O interstitial near the m-HfO₂(001)/a-SiO₂ interface, site in a-SiO₂ at 0.1 Å from interface no. 2, coordinated by 2 Si in the 0 state and by 2 Si in the -2 state / HSE06 hybrid DFT (remark: one site in one model; a metastable level; the defect moves or rebonds away from this site; its depth differs with its charge; this method missed its lab check; includes rebonding) / vertical trap level, charge -1 to 0, above the monoclinic HfO₂ valence band edge 0.41 eV / Franck-Condon relaxation energy in charge state 0 after the vertical transition from -1 1.84 eV / mass-weighted distortion ΔQ (0/-1) 7.5 amu^½ Å